Simulation summary

We ran r2SCAN+rVV10 on tetragonal BiIn$_4$AgNa [P4/mmm] and found that its magnetic moment is 0.00 μB per atom.